Calculated properties

formula	symmetry	functional	incompressibility [GPa]
Ni2AuSn	Fm-3m, cubic	DFT (PBEsol)	173
Ag2Ge2Si2As5P	P1, triclinic	r2SCAN meta-GGA	70
VTaRh6	P4/mmm	DFT (PBEsol)	290
CdHgSTe	Pmm2, orthorhombic	DFT (PBEsol)	49
Ca2PdIn	P4/mmm	PET-MAD-S 1.6 (machine-learned potential)	47
Co2AsPO8	P-1, triclinic	PET-OMAD-S+D3(BJ) (machine-learned potential)	88
Mg3Rh2CuIn3	P-62m, hexagonal	DFT (PBEsol)	98
ZnAlBS4	I-4, tetragonal	SevenNet-0 (machine-learned potential)	56